First-principles data

DFT (r2SCAN) predicts that orthorhombic ZnBeTe2 (space group Pmc2_1) has a ρ of 5.36 g/cc, a decomposition energy (negative if stable) of 19 meV atom⁻¹ and a crystal binding energy relative to isolated atoms of 2.95 eV/atom.
DFT (r2SCAN) predicts that trigonal Ca3Lu2O6 (space group P-3m1) has a ρ of 6.37 g/cc, a decomposition energy (negative if stable) of 48 meV atom⁻¹ and a crystal binding energy relative to isolated atoms of 6.37 eV/atom.
r²SCAN+rVV10 predicts that tetragonal Cs3Sr2Ta3O10 (space group I4/m) has a ρ of 4.91 g/cc, a decomposition energy (negative if stable) of 1 meV atom⁻¹, a crystal binding energy relative to isolated atoms of 6.24 eV/atom and a D(EF) of 0.15 per eV per atom.
DFT (r2SCAN) gives monoclinic FeNi3Ge4 (space group Pm) a ρ of 8.12 g/cc, a decomposition energy (negative if stable) of 37 meV atom⁻¹, a crystal binding energy relative to isolated atoms of 4.44 eV/atom and a D(EF) of 0.36 per eV per atom.
r²SCAN+rVV10 gives TlGeAsO6 (space group P-31c) a ρ of 7.53 g/cc, a decomposition energy (negative if stable) of -23 meV atom⁻¹ and a crystal binding energy relative to isolated atoms of 4.37 eV/atom.
DFT (r2SCAN) gives monoclinic YbSnCl4 (space group P2/m) a ρ of 3.99 g/cc, a decomposition energy (negative if stable) of 88 meV atom⁻¹ and a crystal binding energy relative to isolated atoms of 3.58 eV/atom.
DFT (r2SCAN) predicts that orthorhombic AgTa2O6 (space group Pbcn) has a ρ of 8.44 g/cc, a decomposition energy (negative if stable) of 59 meV atom⁻¹ and a crystal binding energy relative to isolated atoms of 6.38 eV/atom.
r²SCAN+U predicts that monoclinic Mg15V2O18 (space group C2) has a ρ of 3.78 g/cc and a decomposition energy (negative if stable) of 20 meV atom⁻¹.
DFT-PBEsol gives orthorhombic YBC (space group Cmcm) a ρ of 4.92 g/cc, a decomposition energy (negative if stable) of 63 meV atom⁻¹ and a D(EF) of 0.18 per eV per atom.
r²SCAN+rVV10 predicts that Y2CuSi (space group Amm2) has a ρ of 5.08 g/cc, a decomposition energy (negative if stable) of 17 meV atom⁻¹, a crystal binding energy relative to isolated atoms of 5.01 eV/atom and a D(EF) of 0.59 per eV per atom.
DFT (r2SCAN) gives hexagonal NdBe2BN3H (space group P-62c) a ρ of 4.59 g/cc and a decomposition energy (negative if stable) of 118 meV atom⁻¹.
r²SCAN+rVV10 gives monoclinic Rb2MgHfS4 (space group P2/c) a ρ of 4.37 g/cc, a decomposition energy (negative if stable) of 20 meV atom⁻¹ and a crystal binding energy relative to isolated atoms of 4.51 eV/atom.
DFT (r2SCAN) gives rhombohedral LiZr2TaC2O2 (space group R-3m) a ρ of 7.73 g/cc, a decomposition energy (negative if stable) of 26 meV atom⁻¹, a crystal binding energy relative to isolated atoms of 7.15 eV/atom and a D(EF) of 0.14 per eV per atom.
r²SCAN+rVV10 predicts that orthorhombic Pt3CuAg5 (space group Cmcm) has a ρ of 14.01 g/cc, a crystal binding energy relative to isolated atoms of 4.26 eV/atom and a D(EF) of 0.29 per eV per atom.
DFT (r2SCAN) predicts that rhombohedral YZnPO (space group R-3m) has a ρ of 5.09 g/cc, a decomposition energy (negative if stable) of -39 meV atom⁻¹ and a crystal binding energy relative to isolated atoms of 5.04 eV/atom.
DFT (r2SCAN) gives orthorhombic AcZr2N3 (space group Immm) a ρ of 8.20 g/cc, a decomposition energy (negative if stable) of 35 meV atom⁻¹, a crystal binding energy relative to isolated atoms of 6.58 eV/atom and a D(EF) of 0.30 per eV per atom.
DFT-PBEsol predicts that hexagonal CsSc16Te20 (space group P-6m2) has a ρ of 4.96 g/cc, a decomposition energy (negative if stable) of 37 meV atom⁻¹ and a D(EF) of 0.36 per eV per atom.
DFT (r2SCAN) predicts that pyrochlore Lu2Ge2O7 has a ρ of 8.53 g/cc, a decomposition energy (negative if stable) of -41 meV atom⁻¹ and a crystal binding energy relative to isolated atoms of 6.14 eV/atom.
r²SCAN+D4 gives monoclinic Zr2N2Te (space group P2_1/m) a ρ of 6.14 g/cc and a decomposition energy (negative if stable) of 6 meV atom⁻¹.
DFT (r2SCAN) gives orthorhombic Sr4La12Ni16Sn29Sb3 (space group Cmm2) a ρ of 7.38 g/cc, a decomposition energy (negative if stable) of 22 meV atom⁻¹, a crystal binding energy relative to isolated atoms of 4.28 eV/atom and a D(EF) of 0.44 per eV per atom.
DFT (r2SCAN) predicts that hexagonal Re4C2N (space group P6_3/mmc) has a ρ of 17.44 g/cc, a decomposition energy (negative if stable) of 247 meV atom⁻¹, a crystal binding energy relative to isolated atoms of 7.00 eV/atom and a D(EF) of 0.35 per eV per atom.
DFT (LDA) gives trigonal Ir9Pt12Cu2Zn4 (space group P-31m) a ρ of 19.73 g/cc, a decomposition energy (negative if stable) of 53 meV atom⁻¹ and a D(EF) of 0.82 per eV per atom.
DFT (r2SCAN) gives PdCu5AlAs2 (space group R3m) a ρ of 7.21 g/cc, a decomposition energy (negative if stable) of 115 meV atom⁻¹, a crystal binding energy relative to isolated atoms of 3.78 eV/atom and a D(EF) of 0.29 per eV per atom.
DFT (r2SCAN) predicts that tetragonal YPd2In (space group I4/mmm) has a ρ of 8.98 g/cc, a decomposition energy (negative if stable) of 44 meV atom⁻¹, a crystal binding energy relative to isolated atoms of 4.51 eV/atom and a D(EF) of 0.34 per eV per atom.